DFT results

When one Rh atom filling a single Si vacancy 2.5 Å beneath the Ni/Si-terminated (111) facet of NiSi (c > a > b cell setting) is calculated with r2SCAN+rVV10 on rescaled rev-vdW-DF2 geometries (remark: the same calculation in rev-vdW-DF2 missed its lab check on pure metals), the Rh-for-Si substitution energy vs. solid rhodium and silicon is 1.40 eV and the seg. energy (ref. like site at depth 4.9 Å, negative favors this site) is -0.37 eV.

When the NbSi2(10-12) slab with one Zr atom substituted at the Nb site 4.1 Å below its Si-terminated surface is calculated with r2SCAN+rVV10 on rescaled rev-vdW-DF2 geometries (remark: the same calculation in rev-vdW-DF2 missed its lab check on pure metals), the Zr-for-Nb substitution energy vs. solid zirconium and niobium is 0.27 eV.

When a single palladium solute atom on a substitutional site 3.0 Å below the (10-10) surface of ruthenium is calculated with r2SCAN+rVV10 on rescaled rev-vdW-DF2 geometries (remark: the same calculation in rev-vdW-DF2 missed its lab check on pure metals), the Pd-for-Ru substitution energy vs. solid palladium and ruthenium is 0.66 eV and the seg. energy (ref. like site at depth 4.6 Å, negative favors this site) is 0.17 eV.

We ran RPBE on r2SCAN geometries on an Sb atom occupying an W site in amorphous W2C (mean of the per-site values) (remark: not checked against measurements; a learned potential made the glass) and found that its substitutional defect formation energy (bulk Sb and bulk W reservoirs) is 2.30 eV.

We ran rev-vdW-DF2 on a single scandium solute atom on a substitutional site 1.4 Å below the (100) surface of molybdenum (remark: this method missed its lab check on pure metals) and found that its Sc-for-Mo substitution energy vs. solid scandium and molybdenum is 0.19 eV and its seg. energy (ref. like site at depth 4.6 Å, negative favors this site) is -0.13 eV.

We ran BEEF-vdW on rescaled rev-vdW-DF2 geometries on one Ir atom replacing one Si atom 4.4 Å under the Si-terminated (112) face of MoSi2 in its tetragonal form (remark: the same calculation in rev-vdW-DF2 missed its lab check on pure metals) and found that its Ir-for-Si substitution energy vs. solid iridium and silicon is 2.64 eV.

When an Ag atom occupying an Ru site in amorphous Ru46W28N26 (mean of the per-site values) is calculated with r2SCAN (remark: not checked against measurements; a learned potential made the glass; only 2 sites gave a value), the substitutional defect formation energy (bulk Ag and bulk Ru reservoirs) is 1.12 eV.

We ran RPBE on rescaled rev-vdW-DF2 geometries on Zn in place of one Ru atom in the top plane of the Al/Ru-terminated RuAl(110) surface (remark: the same calculation in rev-vdW-DF2 missed its lab check on pure metals) and found that its Zn-for-Ru substitution energy vs. solid zinc and ruthenium is -0.53 eV and its seg. energy (ref. like site at depth 4.2 Å, negative favors this site) is -1.10 eV.

We ran r2SCAN+rVV10 on rescaled rev-vdW-DF2 geometries on one In atom filling a single Ti vacancy 0.8 Å beneath the Si/Ti-terminated (210) facet of TiSi (cell axes ordered b < c < a, In displaced from the lattice site after relaxation) (remark: the same calculation in rev-vdW-DF2 missed its lab check on pure metals) and found that its reaction energy of In-for-Ti substitution by InH3 gas, with 3/2 H2(g) and solid Ti as by-products is 0.23 eV and its seg. energy (ref. like site at depth 5.1 Å, negative favors this site) is -1.93 eV.

We ran rev-vdW-DF2 on niobium substituting for a single rhodium atom 0.8 Å beneath the silicon-terminated (011) surface of RhSi in the MnP structure (c > a > b cell setting) (remark: this method missed its lab check on pure metals) and found that its Nb-for-Rh substitution energy vs. solid niobium and rhodium is 1.98 eV and its seg. energy (ref. like site at depth 3.3 Å, negative favors this site) is 0.32 eV.

We ran rev-vdW-DF2 on a single niobium solute atom on a substitutional site 3.7 Å below the (100) surface of rhodium (remark: this method missed its lab check on pure metals) and found that its Nb-for-Rh substitution energy vs. solid niobium and rhodium is -1.66 eV.

We ran RPBE on rescaled rev-vdW-DF2 geometries on Hf-for-Ti substitution at one site 2.2 Å below the TiN(100) surface (remark: the same calculation in rev-vdW-DF2 missed its lab check on pure metals) and found that its Hf-for-Ti substitution energy vs. solid hafnium and titanium is 0.42 eV and its seg. energy (ref. like site at depth 4.2 Å, negative favors this site) is 0.23 eV.

When scandium incorporated at one aluminum lattice site in the surface plane of Al-terminated gamma-phase TiAl(110) (indexed on the four-atom unit cell) is calculated with RPBE on rescaled rev-vdW-DF2 geometries (remark: the same calculation in rev-vdW-DF2 missed its lab check on pure metals), the Sc-for-Al substitution energy vs. solid scandium and aluminum is 0.20 eV and the seg. energy (ref. like site at depth 5.5 Å, negative favors this site) is -1.37 eV.

We ran r2SCAN on Be on Ta's site in amorphous Ta39Al14N47 (mean over sites) (remark: not checked against measurements; a learned potential made the glass) and found that its substitutional defect formation energy (bulk Be and bulk Ta reservoirs) is 0.97 eV.

When one Hf atom filling a single Si vacancy 1.9 Å beneath the Co/Si-terminated (110) facet of CoSi2 is calculated with rev-vdW-DF2 (remark: this method missed its lab check on pure metals), the Hf-for-Si substitution energy vs. solid hafnium and silicon is 0.15 eV and the seg. energy (ref. like site at depth 3.8 Å, negative favors this site) is -0.14 eV.

When Sc in place of one Si atom 5.3 Å below the Si-terminated ZrSi2(021) surface (axes c < a < b) is calculated with rev-vdW-DF2 (remark: this method missed its lab check on pure metals), the Sc-for-Si substitution energy vs. solid scandium and silicon is 1.50 eV.

When W on Ni's site in amorphous Ni50Zr50 (mean over sites) is calculated with r2SCAN (remark: not checked against measurements; a learned potential made the glass; only 2 sites gave a value), the substitutional defect formation energy (bulk W and bulk Ni reservoirs) is 1.88 eV.

We ran r2SCAN on an Na atom occupying an Ta site in amorphous Ir45Ta55 (mean of the per-site values) (remark: not checked against measurements; a learned potential made the glass; only 2 sites gave a value) and found that its substitutional defect formation energy (bulk Na and bulk Ta reservoirs) is 3.17 eV.

We ran r2SCAN+rVV10 on rescaled rev-vdW-DF2 geometries on Ag_Ta in ε-TaN(10-11) (N termination, site depth 0.6 Å) (relaxed Ag position: off-site) (remark: the same calculation in rev-vdW-DF2 missed its lab check on pure metals; metastable, as the impurity lies lower away from the site) and found that its Ag-for-Ta substitution energy vs. solid silver and tantalum is 2.41 eV.

When Ir in place of one Ti atom 4.0 Å below the Al-terminated Al3Ti(110) surface is calculated with RPBE on rescaled rev-vdW-DF2 geometries (remark: the same calculation in rev-vdW-DF2 missed its lab check on pure metals), the Ir-for-Ti substitution energy vs. solid iridium and titanium is -0.31 eV.

When an Nb atom occupying an Ta site in amorphous Ta39Al14N47 (mean of the per-site values) is calculated with RPBE on r2SCAN geometries (remark: not checked against measurements; a learned potential made the glass), the substitutional defect formation energy (bulk Nb and bulk Ta reservoirs) is -0.06 eV.

When an Ga atom occupying an Ti site in amorphous Ti47N33O20 (mean of the per-site values) is calculated with r2SCAN (remark: not checked against measurements; a learned potential made the glass), the substitutional defect formation energy (bulk Ga and bulk Ti reservoirs) is 3.94 eV.

We ran r2SCAN+rVV10 on rescaled rev-vdW-DF2 geometries on In_Ti in TiSi2(131) (C54 phase, Si/Ti termination, site depth 4.6 Å) (lattice parameters a < b < c) (remark: the same calculation in rev-vdW-DF2 missed its lab check on pure metals) and found that its reaction energy of In-for-Ti substitution by InH3 gas, with 3/2 H2(g) and solid Ti as by-products is 1.87 eV.

We ran RPBE on rescaled rev-vdW-DF2 geometries on H in place of one W atom in the top plane of the W(100) surface (H sits at the side of the vacancy, whose formation is included) (remark: the same calculation in rev-vdW-DF2 missed its lab check on pure metals; metastable, as the impurity lies lower away from the site) and found that its H-for-W substitution energy vs. ½ H2(g) and bulk W is -0.03 eV and its seg. energy (ref. like site at depth 4.6 Å, negative favors this site) is -3.42 eV.